DFT results

Task: estimate the PBEsol on r²SCAN geometries result for O on N's site (3.5 Å into the electrode from the electrode's outer plane that the polarization points towards; nearest its centre are O at 0.0 Å, Ti at 2.2 Å and Ti at 2.2 Å) in a stack of orthorhombic Hf0.5Zr0.5O2 thin film between (111)-oriented TiN electrodes, with 5.6 additional oxygen atoms per square nanometer (remark: atoms' shifts narrowly missed their lab check; one small model of the interface; the oxide has a head-to-head domain wall).
Answer: defect-induced initial-state Ti 2p binding-energy shift averaged over 5 atoms 2.2 Å from the defect center -0.01 eV, defect-induced Ti 2p core-level binding-energy shift without final-state effects, for an individual atom 2.3 Å from the defect centre -0.03 eV, defect-induced N 1s core-level binding-energy shift without final-state effects, for an individual atom 2.9 Å from the defect centre 0.01 eV and defect-induced initial-state N 1s binding-energy shift averaged over 9 atoms 3.0 Å from the defect center 0.02 eV